O2 adsorbed on amorphous SiO2 with 4.1 F per nm², coverage 0.69 per nm², intact / r2SCAN+rVV10 (remark: one small patch, and a learned potential made the glass; the surface is metastable, as it has a lower form) / closest nonbonded O···O contact between adsorbate and surface 2.93 Å / largest Δd(O-O) on adsorption 0.001 Å